Task: estimate the r²SCAN result for the 15 non-hydroxyl O atoms (those within 4 Å of the defect) at interstitial H (charge -1; as a hydroxyl; nearest metals Zn at 2.4 Å, In at 2.7 Å, In at 2.8 Å, Ga at 2.8 Å and Ga at 3.0 Å) in amorphous In-Ga-Zn oxide (In:Ga:Zn = 1:3:2) (remark: not checked against measurements; a learned potential made the glass; it may ionize in a larger cell; metals trap two of the electrons, and in HSE06 such forms are almost never as stable as charge +1; without the cell's charged background, about 0.2 eV higher per unit of positive charge).
Answer: mean O 1s ΔBE (initial state, same atoms, defective minus defect-free) -0.06 eV

Task: estimate the r²SCAN result for the 10 O atoms (those within 4 Å of the defect) at interstitial H (charge -1; as H on metal; nearest metals In at 2.0 Å, In at 2.1 Å, Zn at 2.4 Å, Zn at 2.6 Å and Zn at 2.7 Å) in amorphous In-Zn-O with In:Zn = 1:3 (remark: not checked against measurements; a learned potential made the glass; usually not the lowest form at this charge; without the cell's charged background, about 0.2 eV higher per unit of positive charge).
Answer: mean O 1s ΔBE (initial state, same atoms, defective minus defect-free) -0.17 eV

Q: What does r²SCAN give for the 12 O atoms (those within 4 Å of the defect) at an O vacancy (charge 0; the missing O was bonded to 2 In, 1 Ga and 1 Zn; nearest metals In at 1.5 Å, In at 1.7 Å, Ga at 2.3 Å, Zn at 2.9 Å and Ga at 3.4 Å) in a-InGaZnO (In:Ga:Zn = 3:1:2) (remark: not checked against measurements; a learned potential made the glass; includes a lasting rearrangement of the glass)?
A: The mean O 1s ΔBE (initial state, same atoms, defective minus defect-free) is 0.01 eV.

Task: estimate the r²SCAN result for the 14 non-hydroxyl O atoms (those within 4 Å of the defect) at interstitial H (charge +1; as a hydroxyl; nearest metals Zn at 2.3 Å, Zn at 2.3 Å, Zn at 2.7 Å, Zn at 2.7 Å and Ga at 2.8 Å) in a-InGaZnO (In:Ga:Zn = 2:1:3) (remark: not checked against measurements; a learned potential made the glass; without the cell's charged background, about 0.2 eV higher per unit of positive charge).
Answer: mean O 1s ΔBE (initial state, same atoms, defective minus defect-free) 0.11 eV

Q: What does r²SCAN give for the 11 non-hydroxyl O atoms (those within 4 Å of the defect) at interstitial H (charge -1; as a hydroxyl; nearest metals Ga at 2.5 Å, Ga at 2.7 Å, In at 2.7 Å, Zn at 2.7 Å and Ga at 2.8 Å) in non-crystalline InGaZnO₄ (remark: not checked against measurements; a learned potential made the glass; it may ionize in a larger cell; metals trap two of the electrons, and in HSE06 such forms are almost never as stable as charge +1; includes a lasting rearrangement of the glass; without the cell's charged background, about 0.2 eV higher per unit of positive charge)?
A: The mean O 1s ΔBE (initial state, same atoms, defective minus defect-free) is 0.02 eV.

Task: estimate the r²SCAN result for the 13 O atoms (those within 4 Å of the defect) at interstitial H (charge -1; as H on metal; nearest metals Ga at 1.5 Å, Ga at 3.0 Å, Ga at 3.1 Å, Ga at 3.1 Å and Ga at 3.2 Å) in non-crystalline Ga₂O₃ (remark: not checked against measurements; a learned potential made the glass; usually not the lowest form at this charge; without the cell's charged background, about 0.2 eV higher per unit of positive charge).
Answer: mean O 1s ΔBE (initial state, same atoms, defective minus defect-free) -0.21 eV

Task: estimate the r²SCAN result for the 20 non-hydroxyl O atoms (those within 4 Å of the defect) at an O vacancy holding two H (charge +2; as one H on metal and a hydroxyl; the missing O was bonded to 1 Ga and 3 Zn; nearest metals Ga at 1.8 Å, Zn at 2.1 Å, Zn at 2.3 Å, Zn at 2.8 Å and Zn at 3.3 Å) in a-InGaZnO (In:Ga:Zn = 1:3:6) (remark: not checked against measurements; a learned potential made the glass; the structure isn't a minimum in HSE06; without the cell's charged background, about 0.2 eV higher per unit of positive charge).
Answer: mean O 1s ΔBE (initial state, same atoms, defective minus defect-free) 0.15 eV

Task: estimate the r²SCAN result for the 11 non-hydroxyl O atoms (those within 4 Å of the defect) at interstitial H (charge -1; as a hydroxyl; nearest metals Zn at 2.5 Å, In at 2.7 Å, In at 2.7 Å, In at 2.9 Å and Ga at 3.1 Å) in a-InGaZnO (In:Ga:Zn = 4:2:3) (remark: not checked against measurements; a learned potential made the glass; it may ionize in a larger cell; metals trap two of the electrons, and in HSE06 such forms are almost never as stable as charge +1; without the cell's charged background, about 0.2 eV higher per unit of positive charge).
Answer: mean O 1s ΔBE (initial state, same atoms, defective minus defect-free) -0.03 eV

Q: What does r²SCAN give for the 12 O atoms (those within 4 Å of the defect) at an O vacancy (charge +2; the missing O was bonded to 1 In, 1 Ga and 2 Zn; nearest metals Zn at 1.9 Å, In at 2.4 Å, Zn at 2.8 Å, Ga at 2.8 Å and Ga at 3.6 Å) in a-InGaZnO (In:Ga:Zn = 2:1:1) (remark: not checked against measurements; a learned potential made the glass; includes a lasting rearrangement of the glass; without the cell's charged background, about 0.2 eV higher per unit of positive charge)?
A: The mean O 1s ΔBE (initial state, same atoms, defective minus defect-free) is 0.17 eV.

Q: What does r²SCAN give for the 84 O atoms in a-InGaZnO (In:Ga:Zn = 1:1:4) (defect-free, melt-quenched sample 2) (remark: not checked against measurements; a learned potential made the glass)?
A: The initial-state contribution to the oxygen 1s binding-energy shift, averaged over the 3 sites bonded to 3 indium and 1 zinc atoms and referenced to the average of all oxygen sites is -0.19 eV, the mean O 1s core-level binding-energy shift for the 4 sites with 1 In, 1 Ga and 1 Zn nearest neighbors (initial state, relative to the mean of all O sites) is -0.18 eV, the mean O 1s core-level binding-energy shift for the 9 sites with 1 In, 1 Ga and 2 Zn nearest neighbors (initial state, relative to the mean of all O sites) is -0.02 eV, the initial-state contribution to the oxygen 1s binding-energy shift, averaged over the 17 sites bonded to 1 indium and 3 zinc atoms and referenced to the average of all oxygen sites is 0.00 eV, the initial-state ΔBE(O 1s), avg. of the 5 atoms bonded to 3 Zn vs. avg. of all O is -0.44 eV and the initial-state ΔBE(O 1s), avg. of the 11 atoms bonded to 4 Zn vs. avg. of all O is -0.04 eV.

Task: estimate the r²SCAN result for the 12 O atoms (those within 4 Å of the defect) at an O vacancy (charge 0; the missing O was bonded to 4 In; nearest metals In at 1.6 Å, In at 2.0 Å, In at 2.2 Å, In at 2.6 Å and Ga at 3.7 Å) in a-InGaZnO (In:Ga:Zn = 4:1:1) (remark: not checked against measurements; a learned potential made the glass; it may ionize in a larger cell).
Answer: mean O 1s ΔBE (initial state, same atoms, defective minus defect-free) 0.21 eV

Task: estimate the r²SCAN result for the 11 O atoms (those within 4 Å of the defect) at an O vacancy (charge +2; the missing O was bonded to 2 Ga and 2 Zn; nearest metals Ga at 2.5 Å, Zn at 2.6 Å, Zn at 3.0 Å, Ga at 3.1 Å and Zn at 3.1 Å) in amorphous Ga-Zn oxide (Ga:Zn = 1:1) (remark: not checked against measurements; a learned potential made the glass; without the cell's charged background, about 0.2 eV higher per unit of positive charge).
Answer: mean O 1s ΔBE (initial state, same atoms, defective minus defect-free) 0.29 eV

Q: What does r²SCAN give for the 11 O atoms (those within 4 Å of the defect) at interstitial H (charge -1; as H on metal; nearest metals Zn at 1.6 Å, In at 2.2 Å, Ga at 2.2 Å, Ga at 3.3 Å and Zn at 3.6 Å) in a-InGaZnO (In:Ga:Zn = 1:2:1) (remark: not checked against measurements; a learned potential made the glass; usually not the lowest form at this charge; includes a lasting rearrangement of the glass; without the cell's charged background, about 0.2 eV higher per unit of positive charge)?
A: The mean O 1s ΔBE (initial state, same atoms, defective minus defect-free) is 0.15 eV.

Task: estimate the r²SCAN result for the 12 O atoms (those within 4 Å of the defect) at an O vacancy (charge 0; the missing O was bonded to 3 Ga; nearest metals Ga at 1.5 Å, Ga at 1.8 Å, Ga at 2.1 Å, Ga at 3.2 Å and Ga at 3.5 Å) in amorphous In-Ga-O with In:Ga = 1:5 (remark: not checked against measurements; a learned potential made the glass).
Answer: mean O 1s ΔBE (initial state, same atoms, defective minus defect-free) 0.01 eV

Task: estimate the r²SCAN result for the 11 O atoms (those within 4 Å of the defect) at an O vacancy holding one H (charge +1; as H on metal; the missing O was bonded to 3 In; nearest metals In at 2.1 Å, In at 2.2 Å, In at 2.9 Å, In at 3.5 Å and Zn at 3.6 Å) in amorphous In-Zn-O with In:Zn = 1:5 (remark: not checked against measurements; a learned potential made the glass; without the cell's charged background, about 0.2 eV higher per unit of positive charge).
Answer: mean O 1s ΔBE (initial state, same atoms, defective minus defect-free) 0.12 eV

Q: What does r²SCAN give for the 11 non-hydroxyl O atoms (those within 4 Å of the defect) at interstitial H (charge +1; as a hydroxyl; nearest metals In at 2.6 Å, In at 2.6 Å, In at 2.8 Å, In at 2.8 Å and In at 3.5 Å) in non-crystalline In₂O₃ (remark: not checked against measurements; a learned potential made the glass; without the cell's charged background, about 0.2 eV higher per unit of positive charge)?
A: The mean O 1s ΔBE (initial state, same atoms, defective minus defect-free) is 0.09 eV.